| crystal | space group | theory | bulk modulus B_0 [GPa] |
|---|---|---|---|
| tetragonal Mg2SiTe4 | I-42m | GGA-PBEsol | 23 |
| tetragonal Sc2ZrGa | P4/mmm | HSEsol | 85 |